We ran mBEEF on SiH4 [I-43m] (at 1 GPa) and found that its m_e* is 0.91 m_e.